With ωB97M-V//r2SCAN+rVV10, we obtain for the reaction O-H* + NiCp2 → O-Ni(C5H5)* + CpH (NiCp2 = bis(cyclopentadienyl)nickel) on amorphous SiO2 with a methylated surface, used as a model of SiOCH, having 2.8 Si-CH3 and 1.4 OH per square nanometer (in-plane cell area 1.45 nm²) (remark: r2SCAN+rVV10 missed its lab check on barriers; one patch of a glass that a learned potential made; the slab may have a lower form) an ETS − EIS, with the adsorbed state as initial state (IS) of 1.01 eV and an ETS − E(separated reactants) of 0.32 eV.
Calculations on the reaction Ru(CO)3(tmm·H)* + H2 → RuH(CO)3(tmm·H)* + H* (with that H on an atom that held the fragment) on disordered RuO2 layer on Ru(0001), with 3.8 OH per nm² (a model of ruthenium's native oxide), carrying the product of O-H* + Ru(tmm)(CO)3 → O-Ru(CO)3(tmm·H)* (in-plane cell area 1.57 nm²) with optB88-vdW//r2SCAN+rVV10 (remark: not checked against measurements; its electronic state is in doubt; one patch of a glass that a learned potential made; the reference surface relaxed to a lower form) yield an ETS − EIS, with the adsorbed state as initial state (IS) of 1.48 eV, an ETS − E(separated reactants) of 1.35 eV and an energy change of reaction from isolated reactants to adsorbed products of 0.51 eV.
Calculations on the reaction O-H* + Ru(cymene)(chd) → O-Ru(cymene)(chd·H)* (Ru(cymene)(chd) = (1,3-cyclohexadiene)(p-cymene)ruthenium) on native oxide of Co metal (wurtzite CoO(0001) model, 5.7 bridging OH groups per nm²) (in-plane cell area 1.40 nm²) with r2SCAN+rVV10 (remark: this method missed its lab check on barriers; a lower path may exist) yield an ETS − EIS, with the adsorbed state as initial state (IS) of 1.24 eV and an ETS − E(separated reactants) of -0.02 eV.
With r2SCAN+rVV10, we obtain for the reaction Cl* + HfCp(NMe2)3 → NMe2* + Hf(C5H5)Cl(NMe2)2 (HfCp(NMe2)3 = (cyclopentadienyl)tris(dimethylamido)hafnium) on β-Si3N4(0001) with 6.0 Cl and 6.0 NH per nm² (1.50 nm² cell) (remark: this method missed its lab check on barriers) an ETS − EIS, with the adsorbed state as initial state (IS) of 2.70 eV and an ETS − E(separated reactants) of 2.07 eV.
With optB88-vdW//r2SCAN+rVV10, we obtain for the reaction [CH3O3S]* + MoCl5 → Cl* + [CH3O3S]MoCl4* at a full inhibitor layer of methanesulfonic acid (bound by MeSO3H → CH3SO3* + ½ H2; 5.6 per nm²) on bare TiN(100) (1.78 nm² cell) (remark: not checked against measurements; from a constrained structure, not a true saddle; the adsorbed precursor is ionized, so this holds only at about one per cell) an ETS − EIS, with the adsorbed state as initial state (IS) of 4.64 eV.
With rev-vdW-DF2//r2SCAN+rVV10, we obtain for the reaction Si-H* + Ru(tmm)(CO)3 → Si-Ru(CO)3(tmm·H)* (Ru(tmm)(CO)3 = tricarbonyl(trimethylenemethane)ruthenium) on H-terminated 4H-SiC(0001) (one H per surface Si atom) (in-plane cell area 0.98 nm²) (remark: r2SCAN+rVV10 missed its lab check on barriers; on the hexagonally stacked one of this polytype's two terraces) an ETS − EIS, with the adsorbed state as initial state (IS) of 2.08 eV and an ETS − E(separated reactants) of 1.76 eV.
Calculations on the reaction Ru(EtCp)2 → C14H17Ru* + H* (by C-H scission; Ru(EtCp)2 = bis(ethylcyclopentadienyl)ruthenium) at a full inhibitor layer of (dimethylamino)trimethylsilane (bound by SiMe3(NMe2) → SiC5H14N* + ½ H2; 2.0 per nm²) on clean Cu(100) (in-plane cell area 1.01 nm²) with rev-vdW-DF2//r2SCAN+rVV10 (remark: not checked against measurements; crowded by its periodic images) yield an ETS − EIS, with the adsorbed state as initial state (IS) of 2.19 eV.
Calculations on the reaction O-H* + MoF6 → O-MoF5* + HF (with that O pulled off the surface) on hydroxylated monoclinic HfO2(-111), with 2.3 terminal OH and 2.3 bridging OH per nm² (1.31 nm² cell) with r2SCAN+rVV10 (remark: this method missed its lab check on barriers; a lower path may exist; includes a rearrangement of the surface; the adsorbed and transition states count from slightly different forms of the surface; the adsorbed molecule has a nearly broken bond) yield an ETS − EIS, with the adsorbed state as initial state (IS) of 0.74 eV.
Calculations on the reaction Mo(C6H6)2 → Mo(C6H6)* + C6H6 on amorphous TiO2 with 4.1 OH per nm² (1.46 nm² cell) with rev-vdW-DF2//r2SCAN+rVV10 (remark: r2SCAN+rVV10 missed its lab check on barriers; a lower path may exist; a spin crossing wasn't calculated; an electron probably moves on adsorption; one patch of a glass that a learned potential made; the adsorbed molecule is an ion; the saddle covers only part of the step; the saddle may be that of another motion) yield an ETS − EIS, with the adsorbed state as initial state (IS) of 1.28 eV.
Calculations on the reaction C5H13O2Si* + H2O → C5H14O3Si + H* at a full inhibitor layer of trimethoxy(propyl)silane (bound by Si(nPr)(OMe)3 + H* → SiC5H13O2* + CH4O; 2.0 per nm²) on amorphous WO3 with an OH density of 4.1 nm⁻², as a model of native W oxide (in-plane cell area 1.46 nm²) with ωB97M-V//r2SCAN+rVV10 (remark: r2SCAN+rVV10 missed its lab check on layers' densities and losses; one patch of a glass that a learned potential made) yield an ETS − EIS, with the adsorbed state as initial state (IS) of 0.97 eV, an ETS − E(separated reactants) of 0.65 eV, an energy change of reaction from isolated reactants to adsorbed products of -0.14 eV, a reaction energy to the fully separated products, referenced to the separated reactants of 1.08 eV and an E_des of the gaseous product of 1.21 eV.
Calculations on the reaction HfCp(NMe2)3 → C11H22HfN3* + H* (by C-H scission, on the surface's metal atoms; HfCp(NMe2)3 = (cyclopentadienyl)tris(dimethylamido)hafnium) on (2×2)-O/Ru(0001) with 1/4 ML of O at hcp sites (in-plane cell area 1.01 nm²) with rev-vdW-DF2//r2SCAN+rVV10 (remark: r2SCAN+rVV10 missed its lab check on barriers; crowded by its periodic images; the adsorbed molecule has a nearly broken bond) yield an ETS − EIS, with the adsorbed state as initial state (IS) of 0.52 eV.
Calculations on the reaction C2H3O2* + H2 → AcOH + H* at a full inhibitor layer of acetic acid (bound by AcOH + OH* → C2H3O2* + H2O; 4.1 per nm²) on amorphous MoO3 with 4.1 OH/nm² (model of the native oxide on Mo) (in-plane cell area 1.46 nm²) with optB88-vdW//r2SCAN+rVV10 (remark: r2SCAN+rVV10 missed its lab check on layers' densities and losses; from a constrained structure, not a true saddle; one patch of a glass that a learned potential made; the reference surface relaxed to a lower form) yield an ETS − EIS, with the adsorbed state as initial state (IS) of 1.37 eV and an ETS − E(separated reactants) of 1.28 eV.
With optB88-vdW//r2SCAN+rVV10, we obtain for the reaction MoCl5 → MoCl4* + Cl* at a full inhibitor layer of pyridine (bound by pyridine → C5H4N* + ½ H2; 4.2 per nm²) on bare Pt(111) (1.67 nm² cell) (remark: not checked against measurements; the adsorbed precursor is ionized, so this holds only at about one per cell) an ETS − EIS, with the adsorbed state as initial state (IS) of 1.24 eV.
With optB88-vdW//r2SCAN+rVV10, we obtain for the reaction Mo(CO)6 → Mo(CO)5* + CO on Si(100)-(2×1), with one NH2 and one H on each dimer, and every NH2 on the same side of the row (1.18 nm² cell) (remark: r2SCAN+rVV10 missed its lab check on barriers) an ETS − EIS, with the adsorbed state as initial state (IS) of 1.32 eV and an ETS − E(separated reactants) of 0.70 eV.
Calculations on the reaction Si-H* + MoO2Cl2 → Si-(MoO2Cl2·H)* on H-covered Si0.5Ge0.5(100)-(2×1) in which both atoms of every dimer carry one H each (in-plane cell area 1.22 nm²) with HSE06-D3(BJ)//r2SCAN+rVV10 (remark: r2SCAN+rVV10 missed its lab check on barriers; one random arrangement of the alloy) yield an ETS − EIS, with the adsorbed state as initial state (IS) of 0.67 eV and an ETS − E(separated reactants) of 0.01 eV.
With r2SCAN+rVV10, we obtain for the reaction Ru(C6H6)* + H2 → Ru(H2)* + C6H6 (with the co-reactant's H-H bond parted) on hydroxylated monoclinic ZrO2(-111), with 4.5 bridging OH per nm², carrying the product of Ru(C6H6)(chd) → Ru(C6H6)* + chd (in-plane cell area 1.33 nm²) (remark: not checked against measurements; a lower path may exist) an ETS − EIS, with the adsorbed state as initial state (IS) of 0.71 eV and an ETS − E(separated reactants) of 0.53 eV.
With RPBE//r2SCAN+rVV10, we obtain for the reaction Ru(EtCp)(dmpd) → Ru(EtCp)* + dmpd* (Ru(EtCp)(dmpd) = (2,4-dimethylpentadienyl)(ethylcyclopentadienyl)ruthenium) on bare cubic TaN(100), distorted (1.54 nm² cell) (remark: r2SCAN+rVV10 missed its lab check on barriers; a higher saddle may lie on the way; a structure isn't fully relaxed; an unconfirmed saddle; crowded by its periodic images; its electronic state is in doubt; the adsorbed molecule has a nearly broken bond; the ideal slab's distortion is peculiar to this cell) an ETS − EIS, with the adsorbed state as initial state (IS) of 0.76 eV.
Calculations on the reaction O-H* + MoO2(acac)2 → O-MoO2(acac)* + Hacac (MoO2(acac)2 = bis(acetylacetonato)dioxomolybdenum) on Cu2O(100) with 5.6 bridging OH per 100 Å² (model for the native oxide on copper) (in-plane cell area 1.43 nm²) with rev-vdW-DF2//r2SCAN+rVV10 (remark: r2SCAN+rVV10 missed its lab check on barriers; a lower path may exist; crowded by its periodic images; the saddle covers only part of the step) yield an ETS − EIS, with the adsorbed state as initial state (IS) of 0.59 eV and an ETS − E(separated reactants) of -0.56 eV.
With optB88-vdW//r2SCAN+rVV10, we obtain for the reaction Mo(cht)(CO)3 → Mo(cht)(CO)2* + CO* (Mo(cht)(CO)3 = tricarbonyl(cycloheptatriene)molybdenum) on clean Co(0001) (in-plane cell area 0.84 nm²) (remark: r2SCAN+rVV10 missed its lab check on barriers) an ETS − EIS, with the adsorbed state as initial state (IS) of 0.19 eV and an ETS − E(separated reactants) of -2.26 eV.
Calculations on the reaction Si3H8 → SiH(SiH3)2* + H* (with one of the surface's OH pulled off it and onto the Si in the product's settled form, so that the unit has no bond to the surface) on amorphous Al2O3 with 7.2 OH per nm² (1.11 nm² cell) with r2SCAN+rVV10 (remark: this method missed its lab check on barriers; a higher saddle may lie on the way; includes a surface proton's move; one patch of a glass that a learned potential made; the slab has a lower form) yield an ETS − EIS, with the adsorbed state as initial state (IS) of 1.48 eV.
With RPBE//r2SCAN+rVV10, we obtain for the reaction HfCp(NMe2)3 → C11H22HfN3* + H* (by C-H scission; HfCp(NMe2)3 = (cyclopentadienyl)tris(dimethylamido)hafnium) on NiAl(110) (clean surface) (in-plane cell area 0.92 nm²) (remark: r2SCAN+rVV10 missed its lab check on barriers; crowded by its periodic images) an ETS − EIS, with the adsorbed state as initial state (IS) of 0.81 eV.